Simulation summary

| Formula | Symmetry | Case | Functional | Remark | Result |
|---|---|---|---|---|---|
| V8W | #139 | (101) face, 11.3 Å thick film | r²SCAN | - | work function 3.88 eV |
| MnFe2Ni | P3m1 | - | MS0 | doubtful: it includes the strain energy of another functional's geometry | formation energy 0.19 eV/atom |
| Y2AgSe | Cmcm | (001) surface, 4.1 Å film | LDA | - | density of states within about 0.2 eV of the Fermi level 0.858 states/eV per atom |
| Y5CuGa4 | #123 | (101) face, 6.8 Å thick film | PBEsol | - | calculated band gap 0.00 eV |
| HfGe5N8 | #166 | neutral missing N atom (v(N)) (next to 4 Ge), 28-site supercell, all Δμ = 0 relative to the elemental phases | AM05 | doubtful: it includes the strain energy of another functional's geometry | formation energy 2.75 eV |
| Hf3Ru2Ir | #123 | (101) face, 9.2 Å thick film | rev-vdW-DF2 | - | work function 3.84 eV |
| Ti2TaW2Mo4 | C2/m | (100) surface, 6.4 Å film | PBEsol | - | density of states within about 0.2 eV of the Fermi level 1.034 states/eV per atom |
| Y2PdGe | #38 | - | MACE-MPA-0 (machine-learned potential) | - | volume 23.1 Å³/atom |